DFT results

Formula & Case & Theory & Remark & BE(C 1s) relative to E$_{vac}$ of the surface prior to adsorption (single-line experimental calibration) [eV] \\
\hline
α-cristobalite SiO2(101) with 4.9 single silanols per nm² & C atom (in a molecule with no bond to the surface; bonded to 2 H, N and C; one of 2 alike) of intact adsorbed trimethyl(pyrrolidino)silane, coverage 0.61 per nm² & PBEsol ΔSCF on r2SCAN+rVV10 geometries & its lab check passed, but had no case like this & 291.20 \\